Crystal	Symmetry	System	Functional	Largest on-site spin moment [μB]	Energy relative to the unstrained structure [meV atom⁻¹]	Average in-plane stress (tensile positive) [GPa]
magnesium vanadium oxide Mg₃VO₄	P2/c	-1.2% (100) biaxial strain	PBEsol	1.960	2.956	-4.312